[ωB97M-V/SMD//B3LYP-D4] second intermediate minimum along the reaction coordinate for Si–N scission by HF in the water-solvated silicon nitride model cluster Si(NHSiH3)2(NH2)-NH2, 3 further explicit waters, etchant at 1 mol/L, associative path; at this point: adduct: Si-N Wiberg bond order (bond to the leaving group) = 0.43, intrinsic atomic orbital charge on the central Si = 1.76 e, intrinsic atomic orbital charge on the leaving N = -0.78 e, Si-F Wiberg bond order (new bond) = 0.45